Calculated properties

formula & space group & system & theory & remark & smallest-magnitude principal ¹⁷⁵Lu hyperfine value [MHz] & principal ¹⁷⁵Lu hyperfine value (middle in size) [MHz] & principal ¹⁷⁵Lu hyperfine value (largest in size) [MHz] \\
\hline
monoclinic HfO2 & P21/c & Lu on Hf's site next to interstitial Li, charge +1, spin 1/2, about C1 symmetry, nucleus: Lu with 7 O at 2.18 to 2.31 Å and 1 Li at 2.60 Å, part of the defect, 2.31 Å from the atom with the most spin & HSE & the isotropic part lacks core polarization & -27.3 & -28.4 & -29.1 \\